Sr2SiGeS6 in Fm-3m by r2SCAN => bulk elastic modulus 70 GPa
Ti3MoCo2Si2Ge in Pm by SevenNet-0 (machine-learned potential) => bulk elastic modulus 160 GPa
CaAg2In in P6_3/mmc by SevenNet-l3i5 (machine-learned potential) => bulk elastic modulus 51 GPa
VPd2Zn in P4/mmm by PBEsol => bulk elastic modulus 192 GPa
YbAgGe in P-62m by MACE-MPA-0 (machine-learned potential) => bulk elastic modulus 61 GPa
ordered LaP0.2As0.8 in Immm by r2SCAN => bulk elastic modulus 71 GPa
Ti7Nb3 in C2/m by PBEsol => bulk elastic modulus 129 GPa; vs lab value: Ti0.7Nb0.3 (alloy, β (bcc), Im-3m): bulk modulus = 118.7 GPa (single crystal, from single-crystal elastic constants)
Hf2Ni2AlAs in I-42d by HSE06 => bulk elastic modulus 146 GPa
TiRh6Al5 in Cmmm by PET-MAD-S 1.6 (machine-learned potential) => bulk elastic modulus 181 GPa
HfTa2Al2 in P4/mbm by PBEsol => bulk elastic modulus 161 GPa
In5P4Sb in Cm by PBEsol => bulk elastic modulus 60 GPa
Y5GaGe3 in Cm by MACE-MPA-0 (machine-learned potential) => bulk elastic modulus 66 GPa